Computed values

Q: What does PBEsol ΔSCF on r2SCAN+rVV10 geometries give for a Si atom (in SiH3; bonded to 3 H, and to 2 Zr of the surface) of reacted Si2H6 (split into SiH3 (on O) and SiH3 (on Zr)) on bare monoclinic ZrO2(-111) (coverage 0.75 per nm²) (remark: its lab check passed, but had no case like this; other products may be lower)?
A: The core-level Si 2p3/2 binding energy (from the vacuum level of the adsorbate-free surface, calibrated to one measured line) is 104.31 eV.